Computed values

formula & system & theory & remark & shortest Mo-Mo bond length at the adsorbate/surface interface [Å] & shortest Cl-Mo distance (adsorbate Cl, surface Mo) [Å] & shortest O-Mo distance (adsorbate O, surface Mo) [Å] & maximum Mo–Cl bond distance in the adsorbate [Å] & d_Mo–O of the adsorbed species [Å] \\
\hline
MoOCl4 adsorbed on Mo(321) precovered with 10.8 NH per nm² & 1.11 nm² cell & rev-vdW-DF2 & the layer rearranges into a higher form than its reference, and a lower one may exist; a pose with a barely broken bond is lower; an adsorbed state may be short-lived & 2.62 & 2.50 & 2.06 & 2.69 & 2.03 \\